According to DFT-LDA, InAg5 in No. 187 has a formation enthalpy of 0.03 eV per atom.
According to HSE06 hybrid DFT, In3Zr in No. 139 ((001)-plane biaxial strain: +1.2%) (remark: without LO-TO splitting) has a highest Γ-point phonon frequency of 175 cm⁻¹.
At the r2SCAN meta-GGA level, FeBiTe in P21/c shows a harmonic mean of the directional hole effective masses of 0.514 m₀.
At the rVV10 level, Ca3Sb2S4Te2 in No. 166 ((0001)-plane biaxial strain: +0.75%) shows a frequency of the lowest Γ-point optical mode (negative values denote imaginary frequencies) of 25.09 cm⁻¹.
At the r2SCAN meta-GGA level, Si6CSn2Ge3 in No. 5 (+1.6% biaxial strain in (001), no Poisson relaxation) shows an average nearest-neighbor distance ⟨dNN⟩ of 2.247 Å, a d_min(Ge–first shell) of 2.371 Å and a longest center-to-vertex distance in the Ge coordination polyhedron of 2.545 Å.
According to DFT-LDA, AuSr2Sb in No. 123 has an atomic volume of 28.2 A^3/atom.
According to r2SCAN+D3(BJ), Sn2HfS4Se2 in No. 8 ((001)-plane biaxial strain: -1.2%) has a strain energy per atom of 3.339 meV atom⁻¹ and a direction-averaged in-plane stress σip (positive for tension) of -1.882 GPa.
According to HSE06 hybrid DFT, ST12 Ge ((001)-plane biaxial strain: +1.5%) has a strain component in the direction normal to (001) of -0.861 %.
At the WC level, PtPd6Ag in Fm-3m shows an atomic volume of 14.9 A^3/atom.
According to DFT (PBEsol), AlIn4PAs4 in No. 44 (uniaxially strained by +3% along [100], zero transverse strain) has a strain energy per atom of 7.584 meV atom⁻¹ and a uniaxial stress (tension positive) of 2.967 GPa.
According to r2SCAN+SOC, NbRh2Hg in I4/mmm (+2% biaxial strain in the (001) plane) has an atomic volume of 16.1 A^3/atom.
At the r2SCAN meta-GGA level, PbSnSeS in Pmm2 (+3% biaxial strain in the (100) plane, other dimensions held) shows a strain energy per atom of 13.49 meV atom⁻¹ and a direction-averaged in-plane stress σip (positive for tension) of 2.330 GPa.